Computed values

Within r2SCAN+rVV10, yttrium- and gadolinium-doped Pca2_1 ZrO2 with the two dopants on 3.12% and 3.12% of the cation sites respectively and 1.56% of the O sites vacant for charge compensation (stress-free, one quasi-random Zr30YGdO63 cell) is found to have a mean Born effective charge of Y of 4.02 e, a mean Born effective charge of Zr of 5.34 e, a mean Born effective charge of Gd of 4.03 e and a mean Born effective charge of O of -2.67 e.